Pb6Ge4Se4TeS5 [Pm] was studied in PET-MAD-S 1.6 (machine-learned potential), where its cell volume per atom equals 26.5 Å³ per atom.